Calculated properties

rocksalt barium polonide by GGA-PBEsol → VRH shear modulus G 15.99 GPa, Young's modulus (Voigt–Reuss–Hill average) 40.51 GPa, elastic stiffness c11 71.46 GPa, elastic stiffness c12 7.76 GPa, elastic stiffness c44 9.68 GPa, Poisson's ratio (Hill) 0.267